DFT results

PBE run on HfTiAs2Br2, sheet (remark: doubtful) finished: conduction band minimum below the vacuum level = 3.84 eV
WC run on YSnSbS₄, 2D sheet, lattice fixed to that of ScSnSbS₄ (remark: doubtful) finished: conduction band minimum below the vacuum level = 4.39 eV
LDA run on GeSb₂Se₂Te₂, 2D sheet (remark: doubtful) finished: conduction band minimum below the vacuum level = 5.10 eV
PBEsol run on Ga₄SeS₃, 2D sheet, uniaxially strained in-plane by +0.8%, normal to a shortest lattice vector (remark: doubtful) finished: conduction band minimum below the vacuum level = 3.85 eV